DFT results

Within r2SCAN+SOC, Cd3Zn2Se2S2Te [Imm2, #44] (remark: doubtful: it includes the strain energy of another functional's geometry) is found to have a ΔH_mix relative to Cd3Zn2Se4Te (Imm2) and Cd3Zn2S4Te (Imm2) of -1.622 meV per atom.